Simulation summary

Compound  Symmetry  Case  Functional  Volume [Å³/atom]
tetragonal Ba2GeO6Sn  P4/mmm  1 + 1 superlattice  DFT-PBE  14.0